r2SCAN run on (431) twin grain boundary of β-Sn (remark: not checked against measurements; r2SCAN puts another bulk phase lower; a lower structure may exist; the work of separation may be too high) finished: work of separation = 0.88 J m⁻²
PBEsol run on N-decorated C54 TiSi2(001)/C54 TiSi2(001) interface (3.4 N atoms nm⁻²), listed from the bottom up, close-packed rows parallel, with a the shortest axis and c the longest (remark: the same calculation in r2SCAN missed its lab check; an idealized interface) finished: work of separation at the weakest cut = 3.15 J m⁻²